Calculated properties

Task: estimate the DD-r2SCANH result for MgBi2Te4 (R-3m) (shear strain of +3.6% between the [0001] and [1-100] directions).
Answer: calculated E_g^dir 1.233 eV

Q: What does HSE06 give for Ba4Y3LuO10 (Cm)?
A: The calculated E_g^dir is 4.146 eV.